DFT results

tetragonal BaScSn (space group P4/nmm) was studied in DFT-HSE06, where its calculated energy band gap equals 0.00 eV. tetragonal Ba2RuRhSn2 (space group P-4m2) (same cell size and shape as Ba2RuRhGe2) was studied in DFT-PBEsol, where its lowest q = 0 optical phonon frequency ν_opt (minus sign if imaginary) equals 55.65 1/cm.